Calculations on the reaction CH3OH* → CH2OH* + H* on Si-terminated CoSi2(111) with harmonic transition-state theory on RPBE//rev-vdW-DF2 yield a log10 of the forward rate coefficient in s⁻¹ at 200 °C of -3.2, a log10 of the forward rate coefficient in s⁻¹ at 300 °C of -0.6, a log10 of the forward rate coefficient in s⁻¹ at 400 °C of 1.2, a log10 of the site-normalized backward rate constant in s⁻¹ at unit coverages, 300 °C of 0.6 and a log10 of the probability of reaction per surface impingement from the gas at 300 °C of -16.8. With harmonic transition-state theory on r2SCAN+rVV10//rev-vdW-DF2, we obtain for the H-transfer step from adsorbed CH$_3$C(CH$_2$)OH to the Mo(110) surface, CH$_3$C(CH$_2$)OH* → CH$_3$C(CH)OH* + H* (remark: the same calculation in rev-vdW-DF2 missed its lab check on barriers) a log10 of the forward rate coefficient in s⁻¹ at 200 °C of 9.9, a log10 of the forward rate coefficient in s⁻¹ at 300 °C of 10.6, a log10 of the forward rate coefficient in s⁻¹ at 400 °C of 11.0, a log10 of the site-normalized backward rate constant in s⁻¹ at unit coverages, 300 °C of 4.1 and a log10 of the probability of reaction per surface impingement from the gas at 300 °C of 0.0. Calculations on the dissociation of adsorbed CHNH$_2$ into adsorbed CHNH and H on Si/Ti-terminated C54 TiSi$_2$(131) (a < b < c setting) with harmonic transition-state theory on rev-vdW-DF2 (remark: this method missed its lab check on barriers) yield a log10 of the forward rate coefficient in s⁻¹ at 200 °C of 3.8, a log10 of the forward rate coefficient in s⁻¹ at 300 °C of 5.4, a log10 of the forward rate coefficient in s⁻¹ at 400 °C of 6.6 and a log10 of the site-normalized backward rate constant in s⁻¹ at unit coverages, 300 °C of 4.0. Calculations on CHCHCHCHC* dissociation into CHCHCHC* and CH* on Ru(0001) with harmonic transition-state theory on rev-vdW-DF2 (remark: this method missed its lab check on barriers) yield a log10 of the forward rate coefficient in s⁻¹ at 200 °C of 1.4, a log10 of the forward rate coefficient in s⁻¹ at 300 °C of 3.5, a log10 of the forward rate coefficient in s⁻¹ at 400 °C of 5.0 and a log10 of the site-normalized backward rate constant in s⁻¹ at unit coverages, 300 °C of 1.2. Calculations on CHCN* dissociation into CH* and CN* on Cu(111) with harmonic transition-state theory on r2SCAN+rVV10//rev-vdW-DF2 (remark: the same calculation in rev-vdW-DF2 missed its lab check on barriers) yield a log10 of the forward rate coefficient in s⁻¹ at 200 °C of -3.3, a log10 of the forward rate coefficient in s⁻¹ at 300 °C of -0.3, a log10 of the forward rate coefficient in s⁻¹ at 400 °C of 1.8 and a log10 of the site-normalized backward rate constant in s⁻¹ at unit coverages, 300 °C of 4.9. With harmonic transition-state theory on r2SCAN+rVV10//rev-vdW-DF2, we obtain for SiH$_2$Cl$_2$_ads → SiHCl$_2$_ads + H_ads on silicon-terminated TaSi$_2$(10$\bar{1}$2) (remark: the same calculation in rev-vdW-DF2 missed its lab check on barriers) a log10 of the forward rate coefficient in s⁻¹ at 200 °C of 12.9, a log10 of the forward rate coefficient in s⁻¹ at 300 °C of 13.0, a log10 of the forward rate coefficient in s⁻¹ at 400 °C of 13.0, a log10 of the site-normalized backward rate constant in s⁻¹ at unit coverages, 300 °C of 8.8 and a log10 of the probability of reaction per surface impingement from the gas at 300 °C of 0.0. Calculations on the surface dissociation step CH$_3$NHCCH* + * → CH$_3$NCCH* + H* on Al/Co-terminated CoAl(110) with harmonic transition-state theory on rev-vdW-DF2 (remark: this method missed its lab check on barriers) yield a log10 of the forward rate coefficient in s⁻¹ at 200 °C of 6.1, a log10 of the forward rate coefficient in s⁻¹ at 300 °C of 7.3, a log10 of the forward rate coefficient in s⁻¹ at 400 °C of 8.1, a log10 of the site-normalized backward rate constant in s⁻¹ at unit coverages, 300 °C of 5.5 and a log10 of the probability of reaction per surface impingement from the gas at 300 °C of 0.0. With harmonic transition-state theory on r2SCAN+rVV10//rev-vdW-DF2, we obtain for the reaction HCO* → CH* + O* on Al-terminated RuAl(100) (remark: the same calculation in rev-vdW-DF2 missed its lab check on barriers) a log10 of the forward rate coefficient in s⁻¹ at 200 °C of 8.3, a log10 of the forward rate coefficient in s⁻¹ at 300 °C of 9.2, a log10 of the forward rate coefficient in s⁻¹ at 400 °C of 9.8 and a log10 of the site-normalized backward rate constant in s⁻¹ at unit coverages, 300 °C of 3.2. Calculations on the decomposition of CH$_3$C* into CH$_2$C* and H* over the Mo/Si-terminated (110) facet of MoSi$_2$ in its tetragonal phase with harmonic transition-state theory on r2SCAN+rVV10//rev-vdW-DF2 (remark: the same calculation in rev-vdW-DF2 missed its lab check on barriers) yield a log10 of the forward rate coefficient in s⁻¹ at 200 °C of 7.4, a log10 of the forward rate coefficient in s⁻¹ at 300 °C of 8.2, a log10 of the forward rate coefficient in s⁻¹ at 400 °C of 8.8 and a log10 of the site-normalized backward rate constant in s⁻¹ at unit coverages, 300 °C of 11.1. Calculations on the surface reaction Mo(NH)I$_2$(ads) → MoNI$_2$(ads) + H(ads) on the Mo/N-terminated (001) plane of β-Mo$_2$N with harmonic transition-state theory on optB88-vdW//rev-vdW-DF2 (remark: the same calculation in rev-vdW-DF2 missed its lab check on barriers; the program warned about an electronic state) yield a log10 of the forward rate coefficient in s⁻¹ at 200 °C of 0.6, a log10 of the forward rate coefficient in s⁻¹ at 300 °C of 2.8 and a log10 of the forward rate coefficient in s⁻¹ at 400 °C of 4.3. Calculations on the reaction BN(C(CH3)(NCH3))(CH3)* → Me-amd* + B* on Ni(111) (Me-amd: N,N'-dimethylacetamidinate) with harmonic transition-state theory on r2SCAN+rVV10//rev-vdW-DF2 (remark: the same calculation in rev-vdW-DF2 missed its lab check on barriers) yield a log10 of the forward rate coefficient in s⁻¹ at 200 °C of -4.4, a log10 of the forward rate coefficient in s⁻¹ at 300 °C of -1.4, a log10 of the forward rate coefficient in s⁻¹ at 400 °C of 0.7 and a log10 of the site-normalized backward rate constant in s⁻¹ at unit coverages, 300 °C of 7.6. With harmonic transition-state theory on r2SCAN+rVV10//rev-vdW-DF2, we obtain for the reaction Al(N(CH3)2)2(CH3)* → Al(N(CH3)2)(CH3)* + N(CH3)2* on Al-terminated Al3Ta(110) (remark: the same calculation in rev-vdW-DF2 missed its lab check on barriers) a log10 of the forward rate coefficient in s⁻¹ at 200 °C of 3.5, a log10 of the forward rate coefficient in s⁻¹ at 300 °C of 5.2, a log10 of the forward rate coefficient in s⁻¹ at 400 °C of 6.4, a log10 of the site-normalized backward rate constant in s⁻¹ at unit coverages, 300 °C of 6.7 and a log10 of the probability of reaction per surface impingement from the gas at 300 °C of 0.0. With harmonic transition-state theory on r2SCAN+rVV10//rev-vdW-DF2, we obtain for the splitting of surface-bound CH$_3$NCH$_2$ into surface-bound CH$_3$NCH and one hydrogen adatom on the nickel/silicon-terminated (010) face of NiSi (b the shortest axis, c the longest) (remark: the same calculation in rev-vdW-DF2 missed its lab check on barriers) a log10 of the forward rate coefficient in s⁻¹ at 200 °C of 3.7, a log10 of the forward rate coefficient in s⁻¹ at 300 °C of 5.5, a log10 of the forward rate coefficient in s⁻¹ at 400 °C of 6.7, a log10 of the site-normalized backward rate constant in s⁻¹ at unit coverages, 300 °C of 5.8 and a log10 of the probability of reaction per surface impingement from the gas at 300 °C of 0.0. Calculations on the reaction WCp2* + H* → W(Cp)* + CpH* on W(110) with harmonic transition-state theory on r2SCAN+rVV10//rev-vdW-DF2 (remark: the same calculation in rev-vdW-DF2 missed its lab check on barriers; the saddle is only one stage's, and another may be higher; DFT didn't follow the whole path) yield a base-10 logarithm of the per-site forward rate constant in s⁻¹ at 200 °C and unit coverages of -12.2, a base-10 logarithm of the per-site forward rate constant in s⁻¹ at 300 °C and unit coverages of -7.9, a base-10 logarithm of the per-site forward rate constant in s⁻¹ at 400 °C and unit coverages of -4.8 and a log10 of the site-normalized backward rate constant in s⁻¹ at unit coverages, 300 °C of 0.0. With harmonic transition-state theory on optB88-vdW//rev-vdW-DF2, we obtain for the reaction Al(N(CH3)2)(C2H5)* → Al(C2H5)* + N(CH3)2* on Al-terminated γ-TiAl(110) (remark: the same calculation in rev-vdW-DF2 missed its lab check on barriers) a log10 of the forward rate coefficient in s⁻¹ at 200 °C of 6.0, a log10 of the forward rate coefficient in s⁻¹ at 300 °C of 7.3, a log10 of the forward rate coefficient in s⁻¹ at 400 °C of 8.3 and a log10 of the site-normalized backward rate constant in s⁻¹ at unit coverages, 300 °C of 8.8. Calculations on the reaction CH3CCH* → CH3CC* + H* on N-terminated ε-TaN(10-11) with harmonic transition-state theory on RPBE//rev-vdW-DF2 yield a log10 of the forward rate coefficient in s⁻¹ at 200 °C of 1.0, a log10 of the forward rate coefficient in s⁻¹ at 300 °C of 3.3, a log10 of the forward rate coefficient in s⁻¹ at 400 °C of 4.9, a log10 of the site-normalized backward rate constant in s⁻¹ at unit coverages, 300 °C of 2.7 and a log10 of the probability of reaction per surface impingement from the gas at 300 °C of 0.0. With harmonic transition-state theory on r2SCAN+rVV10//rev-vdW-DF2, we obtain for the elementary step C$_2$H$_4$* + O* → CH$_2$CH* + OH* on Ir(111) (remark: the same calculation in rev-vdW-DF2 missed its lab check on barriers) a base-10 logarithm of the per-site forward rate constant in s⁻¹ at 200 °C and unit coverages of 0.1, a base-10 logarithm of the per-site forward rate constant in s⁻¹ at 300 °C and unit coverages of 2.3, a base-10 logarithm of the per-site forward rate constant in s⁻¹ at 400 °C and unit coverages of 3.9 and a log10 of the site-normalized backward rate constant in s⁻¹ at unit coverages, 300 °C of 2.7. Calculations on the reaction Pt(CH2)(CH3)(CO)2* → Pt(CH3)(CO)2* + CH2* on Si-terminated PtSi(011) (axes b < a < c) with harmonic transition-state theory on r2SCAN+rVV10//rev-vdW-DF2 (remark: the same calculation in rev-vdW-DF2 missed its lab check on barriers) yield a log10 of the forward rate coefficient in s⁻¹ at 200 °C of 6.2, a log10 of the forward rate coefficient in s⁻¹ at 300 °C of 7.5, a log10 of the forward rate coefficient in s⁻¹ at 400 °C of 8.4 and a log10 of the site-normalized backward rate constant in s⁻¹ at unit coverages, 300 °C of 10.0. With harmonic transition-state theory on rev-vdW-DF2, we obtain for the formation of H$_2$* and Ir* from IrH* and H* on the Si-terminated (011) surface of IrSi (lattice constants b < a < c) (remark: this method missed its lab check on barriers; a stray imaginary mode, so a lower structure may lie near; a lower minimum lies just before the saddle; no saddle was found on the path) a base-10 logarithm of the per-site forward rate constant in s⁻¹ at 200 °C and unit coverages of 6.3, a base-10 logarithm of the per-site forward rate constant in s⁻¹ at 300 °C and unit coverages of 8.1 and a base-10 logarithm of the per-site forward rate constant in s⁻¹ at 400 °C and unit coverages of 9.4. With harmonic transition-state theory on optB88-vdW//rev-vdW-DF2, we obtain for the surface dissociation step Sc(C$_2$H$_5$)I$_2$* + * → Sc(C$_2$H$_4$)I$_2$* + H* on Al/Sc-terminated Al$_3$Sc(111) (remark: the same calculation in rev-vdW-DF2 missed its lab check on barriers; the barrier may be too low, as DFT didn't follow the whole path) a log10 of the forward rate coefficient in s⁻¹ at 200 °C of 5.8, a log10 of the forward rate coefficient in s⁻¹ at 300 °C of 7.1, a log10 of the forward rate coefficient in s⁻¹ at 400 °C of 8.0 and a log10 of the site-normalized backward rate constant in s⁻¹ at unit coverages, 300 °C of 7.7. Calculations on the C–H scission step C5H5(a) → cyclo[CCHCHCHCH](a) + H(a) on the CoSi(100) slab with Co/Si termination with harmonic transition-state theory on r2SCAN+rVV10//rev-vdW-DF2 (remark: the same calculation in rev-vdW-DF2 missed its lab check on barriers; the barrier may be too low, as DFT didn't follow the whole path; the slab's lower magnetic state isn't used) yield a log10 of the forward rate coefficient in s⁻¹ at 200 °C of 3.4, a log10 of the forward rate coefficient in s⁻¹ at 300 °C of 5.1, a log10 of the forward rate coefficient in s⁻¹ at 400 °C of 6.2 and a log10 of the site-normalized backward rate constant in s⁻¹ at unit coverages, 300 °C of 7.0. With harmonic transition-state theory on rev-vdW-DF2, we obtain for the reaction Ti(N(CH3)2)2Cl2* → Ti(N(CH3)2)2Cl* + Cl* on Al-terminated Al3Ti(110) (remark: this method missed its lab check on barriers) a log10 of the forward rate coefficient in s⁻¹ at 200 °C of 7.7, a log10 of the forward rate coefficient in s⁻¹ at 300 °C of 8.7, a log10 of the forward rate coefficient in s⁻¹ at 400 °C of 9.4, a log10 of the site-normalized backward rate constant in s⁻¹ at unit coverages, 300 °C of 8.1 and a log10 of the probability of reaction per surface impingement from the gas at 300 °C of 0.0. With harmonic transition-state theory on RPBE//rev-vdW-DF2, we obtain for the reaction ZrI4* + SiCl3* → ZrI3* + SiCl3I* on Si-terminated ZrSi2(021) (axes c < a < b) (remark: close to its periodic image, so may depend on the cell's size) a base-10 logarithm of the per-site forward rate constant in s⁻¹ at 200 °C and unit coverages of -3.7, a base-10 logarithm of the per-site forward rate constant in s⁻¹ at 300 °C and unit coverages of -1.2 and a base-10 logarithm of the per-site forward rate constant in s⁻¹ at 400 °C and unit coverages of 0.7. Calculations on the surface reaction CCHCHCCHC(ads) → CHCCHCHC(ads) + C(ads) on oxygen-covered Rh(111) (6.0 O atoms/nm²) (1.01 nm² cell) with harmonic transition-state theory on RPBE//rev-vdW-DF2 (remark: the layer rearranges into a higher form than its reference, and a lower one may exist) yield a log10 of the forward rate coefficient in s⁻¹ at 200 °C of -3.0, a log10 of the forward rate coefficient in s⁻¹ at 300 °C of -0.2, a log10 of the forward rate coefficient in s⁻¹ at 400 °C of 1.8 and a log10 of the site-normalized backward rate constant in s⁻¹ at unit coverages, 300 °C of 4.6.